Compound	Space group	Method	Minimum Pt–Si interatomic distance [angstrom]	Minimum La–Pt interatomic distance [angstrom]
LaPt3Si	I4mm	DFT-r2SCAN	2.32	3.04